| Compound | Case | Theory | Remark | Standard deviation over sites at the top of the valence band of the formation energy (charge +2) [eV] |
|---|---|---|---|---|
| self-trapped holes (a peroxide at charge +2) in amorphous In-Ga-Zn oxide (In:Ga:Zn = 3:1:2) | Fermi level at the conduction band minimum, against the perfect film | DD-PBE0 | a learned potential made the glass; not checked against measurements, and a related check on crystals missed | 0.30 |